NOSe2Tb3 (space group C2/m) by r2SCAN shifted to the HSE06 gap (remark: 4f levels left out) → direct absorption onset at α = 1 μm⁻¹ 3.26 eV, theoretical onset energy in excess of the band gap E_g 0.32 eV, direct absorption onset at α = 10 μm⁻¹ 3.54 eV, 589 nm absorption coefficient due to k-conserving transitions 0.00 per μm, limiting efficiency of a 0.5-micrometre-thick solar cell based on the direct absorption spectrum 2.7 %
C14H9ClN2O2S (space group P-1) by r2SCAN+rVV10 shifted to the HSE06 gap → direct absorption onset at α = 1 μm⁻¹ 3.02 eV, theoretical onset energy in excess of the band gap E_g 0.01 eV, direct absorption onset at α = 10 μm⁻¹ 3.71 eV, 589 nm absorption coefficient due to k-conserving transitions 0.00 per μm, limiting efficiency of a 0.5-micrometre-thick solar cell based on the direct absorption spectrum 4.2 %
SrGaO(BO3) (space group Pbam) by r2SCAN shifted to the HSE06 gap → direct absorption onset at α = 1 μm⁻¹ 6.04 eV, theoretical onset energy in excess of the band gap E_g 0.44 eV, direct absorption onset at α = 10 μm⁻¹ 6.84 eV, 589 nm absorption coefficient due to k-conserving transitions 0.00 per μm, limiting efficiency of a 0.5-micrometre-thick solar cell based on the direct absorption spectrum 0.0 %
CdI2-type Cl2Ti (space group P-3m1) by r2SCAN+U+rVV10 shifted to the HSE06 gap → direct absorption onset at α = 1 μm⁻¹ 2.84 eV, theoretical onset energy in excess of the band gap E_g 0.22 eV, direct absorption onset at α = 10 μm⁻¹ 2.87 eV, 589 nm absorption coefficient due to k-conserving transitions 0.00 per μm, limiting efficiency of a 0.5-micrometre-thick solar cell based on the direct absorption spectrum 5.0 %
Cl2H2Th (space group R-3m) by r2SCAN+rVV10 shifted to the HSE06 gap → direct absorption onset at α = 1 μm⁻¹ 4.48 eV, theoretical onset energy in excess of the band gap E_g 0.65 eV, direct absorption onset at α = 10 μm⁻¹ 4.54 eV, 589 nm absorption coefficient due to k-conserving transitions 0.00 per μm, limiting efficiency of a 0.5-micrometre-thick solar cell based on the direct absorption spectrum 0.0 %
H6LiMn3O24Se8 (space group R-3) by r2SCAN+U shifted to the HSE06 gap → direct absorption onset at α = 1 μm⁻¹ 3.41 eV, theoretical onset energy in excess of the band gap E_g 0.13 eV, direct absorption onset at α = 10 μm⁻¹ 4.68 eV, 589 nm absorption coefficient due to k-conserving transitions 0.00 per μm, limiting efficiency of a 0.5-micrometre-thick solar cell based on the direct absorption spectrum 1.7 %
dehydroxylated pyrophyllite (Al2Si4O11) (space group P-1) by r2SCAN+rVV10 shifted to the HSE06 gap → direct absorption onset at α = 1 μm⁻¹ 6.66 eV, theoretical onset energy in excess of the band gap E_g 0.55 eV, direct absorption onset at α = 10 μm⁻¹ 9.03 eV, 589 nm absorption coefficient due to k-conserving transitions 0.00 per μm, limiting efficiency of a 0.5-micrometre-thick solar cell based on the direct absorption spectrum 0.0 %
Cs4H2BrCl (space group P2/m) by r2SCAN+rVV10 shifted to the HSE06 gap → direct absorption onset at α = 1 μm⁻¹ 4.32 eV, theoretical onset energy in excess of the band gap E_g 0.25 eV, direct absorption onset at α = 10 μm⁻¹ 4.66 eV, 589 nm absorption coefficient due to k-conserving transitions 0.00 per μm, limiting efficiency of a 0.5-micrometre-thick solar cell based on the direct absorption spectrum 0.0 %
CsKS3Zr (space group C2/c) by r2SCAN+rVV10 shifted to the HSE06 gap → direct absorption onset at α = 1 μm⁻¹ 3.12 eV, theoretical onset energy in excess of the band gap E_g 0.12 eV, direct absorption onset at α = 10 μm⁻¹ 3.44 eV, 589 nm absorption coefficient due to k-conserving transitions 0.00 per μm, limiting efficiency of a 0.5-micrometre-thick solar cell based on the direct absorption spectrum 3.1 %
F4MnZn (space group C2/c) by r2SCAN+U shifted to the HSE06 gap → direct absorption onset at α = 1 μm⁻¹ 5.89 eV, theoretical onset energy in excess of the band gap E_g 1.30 eV, direct absorption onset at α = 10 μm⁻¹ 7.51 eV, 589 nm absorption coefficient due to k-conserving transitions 0.00 per μm, limiting efficiency of a 0.5-micrometre-thick solar cell based on the direct absorption spectrum 0.0 %
O8S2ScTl (space group C2/m) by r2SCAN shifted to the HSE06 gap → direct absorption onset at α = 1 μm⁻¹ 6.58 eV, theoretical onset energy in excess of the band gap E_g 0.23 eV, direct absorption onset at α = 10 μm⁻¹ 6.72 eV, 589 nm absorption coefficient due to k-conserving transitions 0.00 per μm, limiting efficiency of a 0.5-micrometre-thick solar cell based on the direct absorption spectrum 0.0 %
Cu2NdO4Y (space group P-3m1) by r2SCAN shifted to the HSE06 gap (remark: 4f levels left out) → direct absorption onset at α = 1 μm⁻¹ 3.95 eV, theoretical onset energy in excess of the band gap E_g 0.10 eV, direct absorption onset at α = 10 μm⁻¹ 4.01 eV, 589 nm absorption coefficient due to k-conserving transitions 0.00 per μm, limiting efficiency of a 0.5-micrometre-thick solar cell based on the direct absorption spectrum 0.0 %
FeH7Na3 (space group P42/mnm) by r2SCAN shifted to the HSE06 gap → direct absorption onset at α = 1 μm⁻¹ 4.66 eV, theoretical onset energy in excess of the band gap E_g 0.78 eV, direct absorption onset at α = 10 μm⁻¹ 6.46 eV, 589 nm absorption coefficient due to k-conserving transitions 0.00 per μm, limiting efficiency of a 0.5-micrometre-thick solar cell based on the direct absorption spectrum 0.0 %
Mg5O6Zn (space group C2/m) by r2SCAN shifted to the HSE06 gap → direct absorption onset at α = 1 μm⁻¹ 5.98 eV, theoretical onset energy in excess of the band gap E_g 0.48 eV, direct absorption onset at α = 10 μm⁻¹ 6.41 eV, 589 nm absorption coefficient due to k-conserving transitions 0.00 per μm, limiting efficiency of a 0.5-micrometre-thick solar cell based on the direct absorption spectrum 0.0 %
CaMnSi2O6 (space group C2/c) by r2SCAN+U shifted to the HSE06 gap → direct absorption onset at α = 1 μm⁻¹ 5.70 eV, theoretical onset energy in excess of the band gap E_g 1.07 eV, direct absorption onset at α = 10 μm⁻¹ 7.53 eV, 589 nm absorption coefficient due to k-conserving transitions 0.00 per μm, limiting efficiency of a 0.5-micrometre-thick solar cell based on the direct absorption spectrum 0.0 %
F6SrZn2 (space group P-31m) by r2SCAN shifted to the HSE06 gap → direct absorption onset at α = 1 μm⁻¹ 7.95 eV, theoretical onset energy in excess of the band gap E_g 0.82 eV, direct absorption onset at α = 10 μm⁻¹ 8.93 eV, 589 nm absorption coefficient due to k-conserving transitions 0.00 per μm, limiting efficiency of a 0.5-micrometre-thick solar cell based on the direct absorption spectrum 0.0 %
CFNa3O3 (space group R-3c) by r2SCAN shifted to the HSE06 gap → direct absorption onset at α = 1 μm⁻¹ 7.48 eV, theoretical onset energy in excess of the band gap E_g 1.13 eV, direct absorption onset at α = 10 μm⁻¹ 8.41 eV, 589 nm absorption coefficient due to k-conserving transitions 0.00 per μm, limiting efficiency of a 0.5-micrometre-thick solar cell based on the direct absorption spectrum 0.0 %
CaFeMg14O16 (space group Pmmm) by r2SCAN+U shifted to the HSE06 gap → direct absorption onset at α = 1 μm⁻¹ 4.68 eV, theoretical onset energy in excess of the band gap E_g 1.32 eV, direct absorption onset at α = 10 μm⁻¹ 6.18 eV, 589 nm absorption coefficient due to k-conserving transitions 0.00 per μm, limiting efficiency of a 0.5-micrometre-thick solar cell based on the direct absorption spectrum 0.0 %
Ba2CaO6Si2 (space group R-3m) by r2SCAN shifted to the HSE06 gap → direct absorption onset at α = 1 μm⁻¹ 5.20 eV, theoretical onset energy in excess of the band gap E_g 0.66 eV, direct absorption onset at α = 10 μm⁻¹ 5.52 eV, 589 nm absorption coefficient due to k-conserving transitions 0.00 per μm, limiting efficiency of a 0.5-micrometre-thick solar cell based on the direct absorption spectrum 0.0 %
F4NiSn (space group C2/c) by r2SCAN+U shifted to the HSE06 gap → direct absorption onset at α = 1 μm⁻¹ 4.99 eV, theoretical onset energy in excess of the band gap E_g 0.09 eV, direct absorption onset at α = 10 μm⁻¹ 5.27 eV, 589 nm absorption coefficient due to k-conserving transitions 0.00 per μm, limiting efficiency of a 0.5-micrometre-thick solar cell based on the direct absorption spectrum 0.0 %
MnCmTeO6 (space group C2/c) by r2SCAN+U shifted to the HSE06 gap → direct absorption onset at α = 1 μm⁻¹ 3.17 eV, theoretical onset energy in excess of the band gap E_g 0.17 eV, direct absorption onset at α = 10 μm⁻¹ 4.03 eV, 589 nm absorption coefficient due to k-conserving transitions 0.00 per μm, limiting efficiency of a 0.5-micrometre-thick solar cell based on the direct absorption spectrum 2.1 %
Cs2TiNb6O18 (space group P-3m1) by r2SCAN shifted to the HSE06 gap → direct absorption onset at α = 1 μm⁻¹ 4.37 eV, theoretical onset energy in excess of the band gap E_g 0.29 eV, direct absorption onset at α = 10 μm⁻¹ 4.73 eV, 589 nm absorption coefficient due to k-conserving transitions 0.00 per μm, limiting efficiency of a 0.5-micrometre-thick solar cell based on the direct absorption spectrum 0.0 %
CdCl6SrTl2 (space group R-3) by r2SCAN+rVV10 shifted to the HSE06 gap → direct absorption onset at α = 1 μm⁻¹ 5.32 eV, theoretical onset energy in excess of the band gap E_g 0.16 eV, direct absorption onset at α = 10 μm⁻¹ 5.41 eV, 589 nm absorption coefficient due to k-conserving transitions 0.00 per μm, limiting efficiency of a 0.5-micrometre-thick solar cell based on the direct absorption spectrum 0.0 %
CrInO3 (space group R-3) by r2SCAN+U shifted to the HSE06 gap → direct absorption onset at α = 1 μm⁻¹ 4.15 eV, theoretical onset energy in excess of the band gap E_g 0.66 eV, direct absorption onset at α = 10 μm⁻¹ 4.46 eV, 589 nm absorption coefficient due to k-conserving transitions 0.00 per μm, limiting efficiency of a 0.5-micrometre-thick solar cell based on the direct absorption spectrum 0.0 %
C5H9Cl2N3 (space group P21/c) by r2SCAN+rVV10 shifted to the HSE06 gap → direct absorption onset at α = 1 μm⁻¹ 4.19 eV, theoretical onset energy in excess of the band gap E_g 0.04 eV, direct absorption onset at α = 10 μm⁻¹ 4.32 eV, 589 nm absorption coefficient due to k-conserving transitions 0.00 per μm, limiting efficiency of a 0.5-micrometre-thick solar cell based on the direct absorption spectrum 0.0 %
Li2ThCl8 (space group C2/m) by r2SCAN+rVV10 shifted to the HSE06 gap → direct absorption onset at α = 1 μm⁻¹ 4.32 eV, theoretical onset energy in excess of the band gap E_g 0.33 eV, direct absorption onset at α = 10 μm⁻¹ 4.75 eV, 589 nm absorption coefficient due to k-conserving transitions 0.00 per μm, limiting efficiency of a 0.5-micrometre-thick solar cell based on the direct absorption spectrum 0.0 %
κ-Ga2O3 by r2SCAN shifted to the HSE06 gap → direct absorption onset at α = 1 μm⁻¹ 4.35 eV, theoretical onset energy in excess of the band gap E_g 0.06 eV, direct absorption onset at α = 10 μm⁻¹ 5.56 eV, 589 nm absorption coefficient due to k-conserving transitions 0.00 per μm, limiting efficiency of a 0.5-micrometre-thick solar cell based on the direct absorption spectrum 0.0 %
Cl2CsF4Ta (space group P42/mcm) by r2SCAN shifted to the HSE06 gap → direct absorption onset at α = 1 μm⁻¹ 5.80 eV, theoretical onset energy in excess of the band gap E_g 0.05 eV, direct absorption onset at α = 10 μm⁻¹ 5.83 eV, 589 nm absorption coefficient due to k-conserving transitions 0.00 per μm, limiting efficiency of a 0.5-micrometre-thick solar cell based on the direct absorption spectrum 0.0 %
Gd2O9W2 (space group P21/c) by r2SCAN shifted to the HSE06 gap → direct absorption onset at α = 1 μm⁻¹ 4.75 eV, theoretical onset energy in excess of the band gap E_g 0.01 eV, direct absorption onset at α = 10 μm⁻¹ 4.83 eV, 589 nm absorption coefficient due to k-conserving transitions 0.00 per μm, limiting efficiency of a 0.5-micrometre-thick solar cell based on the direct absorption spectrum 0.0 %
BaO6TaV (space group P3) by r2SCAN shifted to the HSE06 gap → direct absorption onset at α = 1 μm⁻¹ 4.22 eV, theoretical onset energy in excess of the band gap E_g 0.13 eV, direct absorption onset at α = 10 μm⁻¹ 4.34 eV, 589 nm absorption coefficient due to k-conserving transitions 0.00 per μm, limiting efficiency of a 0.5-micrometre-thick solar cell based on the direct absorption spectrum 0.0 %
C18H18O4S2 (space group C2) by r2SCAN+rVV10 shifted to the HSE06 gap → direct absorption onset at α = 1 μm⁻¹ 3.57 eV, theoretical onset energy in excess of the band gap E_g 0.16 eV, direct absorption onset at α = 10 μm⁻¹ 3.63 eV, 589 nm absorption coefficient due to k-conserving transitions 0.00 per μm, limiting efficiency of a 0.5-micrometre-thick solar cell based on the direct absorption spectrum 1.0 %
Rb2Np3HfO12 (space group R-3m) by r2SCAN shifted to the HSE06 gap → direct absorption onset at α = 1 μm⁻¹ 4.19 eV, theoretical onset energy in excess of the band gap E_g 0.72 eV, direct absorption onset at α = 10 μm⁻¹ 4.47 eV, 589 nm absorption coefficient due to k-conserving transitions 0.00 per μm, limiting efficiency of a 0.5-micrometre-thick solar cell based on the direct absorption spectrum 0.1 %